DFT results

formula, space group, system, functional, remark, ΔE relative to the C2/m ordered structure (38% unlike pairs) [meV per atom]
Sc5In2N7, C2/m, "C2/m chemical order, 33% hetero-pairs", LDA, doubtful: it includes the strain energy of another functional's geometry, 0.082